First-principles data

| formula | symmetry | case | functional | remark | result |
|---|---|---|---|---|---|
| α-quartz SiO2 | P3221 | boron–copper defect pair (B(Si)–Cu(i)), charge +1, spin 1/2, about C1 symmetry, nucleus: O with 2 Si at 1.65 to 1.66 Å, 2.44 Å from the atom with the most spin | r2SCAN on HSE06 geometries | in a test radical the isotropic part was over 25% off the all-electron value | ¹⁷O Fermi contact term -25.9 MHz; anisotropic ¹⁷O hyperfine coupling constant b (A∥ = a + 2b) -8.00 MHz |
| monoclinic HfO2 | P21/c | Ti on Hf's site next to a vacancy of O, charge -1, spin 1/2, on the O site with 3 Hf at a mean 2.08 Å, about C1 symmetry, nucleus: O with 3 Hf at 2.10 to 2.22 Å and 1 Ti at 2.19 Å, 2.19 Å from the atom with the most spin | PBEsol on HSE06 geometries | - | ¹⁷O Fermi contact term 2.71 MHz; anisotropic ¹⁷O hyperfine coupling constant b (A∥ = a + 2b) 1.49 MHz; ¹⁷O CQ 0.81 MHz; Voronoi spin population of the atom 0.019 electrons |